First-principles data

A neutral hydrogen interstitial defect (H_i) in ZnZr6Sb2 in P31m, #157 (supercell size: 27 atoms) was studied in DFT-r2SCAN, where its DOS near EF (about ±0.4 eV) equals 0.554 states/eV per atom.
Within DFT (LDA), TiPSe4 in P2/m, #10 is found to have a DOS near EF (about ±0.4 eV) of 0.395 states/eV per atom.